Computed values

- CaSr2O3 in P-3m1: PBEsol+D3 CBM effective mass 0.53 m_0
- Cd2ZnFe9 in Cmmm: r2SCAN (remark: doubtful: it includes the strain energy of another functional's geometry) Fe3Zn–Fe3Cd mixing energy (P4/mmm endmembers as reference) 146.1 meV per atom
- Cu2AgRu3 in P4/mmm: HSE06 near-Fermi-level density of states (DOS, window half-width ≈ 0.2 eV) 0.789 states/eV per atom
- CoCsS2 in Immm, -1.2% axial strain in the [001] direction: HSE06 cell volume per atom 30.4 Å³ per atom
- TaNbPd2 in P4/mmm: r2SCAN+D3(BJ)-ATM+SOC near-Fermi-level density of states (DOS, window half-width ≈ 0.4 eV) 0.695 states/eV per atom, NbPd–TaPd mixing energy (P4/mmm endmembers as reference) -2.598 meV per atom
- Nb3RuCN2 in Immm: MACE-MPA-0 (machine-learned potential) cell volume per atom 11.8 Å³ per atom
- Te (tellurium) in Pm-3m: PBEsol (remark: doubtful) electron-phonon coupling parameter 1.210, electron mean free path at 300 K 4.710 nm
- SnNiCa in P4/nmm: HSE06 near-Fermi-level density of states (DOS, window half-width ≈ 0.2 eV) 0.536 states/eV per atom
- MgMoO4 (magnesium molybdate) in I4_1/amd: r2SCAN+rVV10 total-energy difference E − E_Cmcm 74.25 meV per atom
- LaZnPO in R-3m: mTASK theoretical electronic band gap 2.10 eV; vs measured: LaZnPO (phase not stated): optical gap = 1.7 eV (direct allowed; weak absorption tail below 3 eV, assigned with bulk data and calculations, optical absorption)
- AlZn2CuS4 in I-42m: PBEsol cell volume per atom 18.6 Å³ per atom
- Cd2Sn2PSb3 in C2: TM cell volume per atom 31.5 Å³ per atom
- Pt2Nb in Immm, shear strain of +1.5% between the [100] and [001] directions: HSE06 lowest zone-centre optic mode frequency (negative when imaginary) 107.7 cm⁻¹
- VZrHf2N4 in P-6m2: r2SCAN+D3(BJ)-ATM+SOC near-Fermi-level density of states (DOS, window half-width ≈ 0.2 eV) 0.520 states/eV per atom
- CrNb5 in Cmmm: HSE06 lowest zone-centre optic mode frequency (negative when imaginary) 120.9 cm⁻¹
- InAlGa2As3Sb in Cm, biaxial ε∥ = -1%, (100) plane: vdW-DF2 theoretical electronic band gap 0.00 eV